Calculated properties

CuFeRu$_{2}$O$_{6}$ in Ibca
functional: r2SCAN+U
volume: 10.6 Å³ per atom

Ti3CrC in P4/mmm
functional: r2SCAN
volume: 14.0 Å³ per atom

VNi$_{3}$P$_{3}$ in Cm
functional: r2SCAN+rVV10
volume: 12.1 Å³ per atom

GdTaB$_{4}$ in P6/mmm
functional: r2SCAN
volume: 10.5 Å³ per atom